Simulation summary

At the PBE level, CoNiAgCuSn$_4$ (space group P2/m, monoclinic) (1/1 SL) shows a cell volume per atom of 20 Å³/atom. According to r²SCAN, InGa$_3$As$_2$P$_2$ (space group Pm, monoclinic) (2/2 SL) has a cell volume per atom of 23 Å³/atom. According to r2SCAN+D3(BJ), an atomically thin sheet of tin dioxide (double layer, interlayer rotation 180°, O–O eclipsed across the interface) has an ionization potential (IP) of 8.7 eV. At the HSE06@PBE level, an atomically thin sheet of InGaSSe shows a conduction band minimum below the vacuum level of 4.2 eV. According to PBE, Co$_2$Cu$_2$AlGaAs$_2$ (space group Pm, monoclinic) (1/1 SL) has a ρ of 7.225 g cm⁻³, a mean NN distance of 2.356 angstrom, a unit-cell edge length a of 5.768 angstrom, a lattice parameter b of 3.344 angstrom, a c of 5.856 angstrom and a β (conventional cell) of 90.31 deg. At the PET-MAD-S 1.6 (machine-learned potential) level, HfZrTi2Si2Ge2 (space group Pm) (1 + 1 superlattice) shows a cell volume per atom of 17 Å³/atom. According to PBEsol, TiSiN$_2$O (space group Cc, monoclinic) has a cell volume per atom of 14 Å³/atom. According to PBEsol, CdZnSeS (space group P3m1, trigonal) has a ρ of 5.129 g cm⁻³, a mean NN distance of 2.438 angstrom, a unit-cell edge length a of 4.009 angstrom, a c of 6.716 angstrom and a mean nearest-neighbour (NN) distance of sulfur for a coordination number of 4 of 2.430 angstrom. At the PET-OMat-S (machine-learned potential) level, Zn2STe (space group P3m1) shows an enthalpy of formation of -0.6 eV per atom. According to PBEsol, CdHgZn$_2$Te$_4$ (space group P3m1, trigonal) (2/2 SL) has a ρ of 6.359 g cm⁻³, a mean NN distance of 2.683 angstrom, a unit-cell edge length a of 4.431 angstrom, a c of 29.31 angstrom, a mean nearest-neighbour (NN) distance of cadmium for a coordination number of 4 of 2.784 angstrom and a mean nearest-neighbour (NN) distance of mercury for a coordination number of 4 of 2.790 angstrom. According to r2SCAN+D3(BJ), an atomically thin sheet of gallium selenide (double layer, 180° relative rotation, Se facing a hollow of the other layer) has a computed minimum direct energy gap of 1.981 eV. According to LDA, VWSi$_2$C$_4$ (space group P3m1, trigonal) (1/1 SL) has an average DOS within approximately ±0.4 eV of the Fermi level of 0.471 states/eV per atom. At the r²SCAN level, a sheet of TiSe2 (two layers, parallel, Se over a deeper Se) shows a workfunction of 5.5 eV. At the PET-OMAD-S+D3(BJ) (machine-learned potential) level, an atomically thin sheet of BiSbSTe$_2$ shows an enthalpy of formation of -0.2 eV per atom. According to PBE, Cd$_2$SSe (space group C2/m, monoclinic) has a cell volume per atom of 22 Å³/atom. At the PET-OMat-S (machine-learned potential) level, In2Al2SbAsP2 (space group Pmm2) (3 + 3 superlattice) shows an enthalpy of formation of -0.3 eV per atom. According to PBE, LiMg (space group P$\bar{3}$m1, trigonal) (2/2 SL) has a computed energy gap of 0.0 eV. According to HSE06, Mg$_2$CdZnSe$_4$ (space group C2/m, monoclinic) has a computed energy gap of 1.3 eV. At the SevenNet-0 (machine-learned potential) level, InAlAsP (space group Pmm2, orthorhombic) shows a cell volume per atom of 25 Å³/atom. At the PBE level, Ta$_3$Nb$_3$Sb$_2$ (space group R32, rhombohedral) (1/1 SL) shows a computed energy gap of 0.0 eV. At the PBE level, TcNi (space group P4/mmm, tetragonal) (1/1 SL) shows an average DOS within approximately ±0.4 eV of the Fermi level of 1.202 states/eV per atom, a free-carrier plasma energy averaged over all directions of 7.102 eV, an in-plane Drude plasma frequency of 7.429 eV, an intraband plasma energy for polarisation parallel to the c axis of 6.398 eV, a direction-averaged ρλ of 4.670 10⁻¹⁶ Ω m² and a ρλ figure of merit for basal-plane transport of 4.518 10⁻¹⁶ Ω m². At the PW91 level, Ag$_5$CuIn$_2$ (space group Pmm2, orthorhombic) (remark: doubtful: it includes the strain energy of another functional's geometry) shows an enthalpy of formation of 0.0 eV per atom. At the rev-vdW-DF2 level, HfTiGe$_2$ (space group Amm2, orthorhombic) shows an average DOS within approximately ±0.4 eV of the Fermi level of 0.527 states/eV per atom. At the optB86b-vdW level, an atomically thin sheet of WSTe (double layer, interlayer rotation 180°, S at the W top site) (remark: doubtful) shows a conduction band minimum below the vacuum level of 3.2 eV.